Calculated properties

With vdW-DF2, we obtain for Sc3Te4 (space group I-43d) a DOS near E_F (about ±0.4 eV) of 0.909 states/eV per atom. Calculations on Y2In3GaN6 (space group P4mm) (5 GPa) with PBEsol yield a DOS near E_F (about ±0.4 eV) of 0.185 states/eV per atom. With r2SCAN, we obtain for MnFe4Pt2Ni (space group P2/m) (P2/m order) a DOS near E_F (about ±0.4 eV) of 0.621 states/eV per atom, a spin polarization ratio near the Fermi energy of -53.80 %, a maximum atom-resolved spin moment of 3.823 Bohr magnetons and a ΔE relative to the Pmmm configuration of 7.057 meV/atom. Calculations on VW4Si3 (space group I4/mcm) with OFR2 yield a DOS near E_F (about ±0.4 eV) of 0.538 states/eV per atom.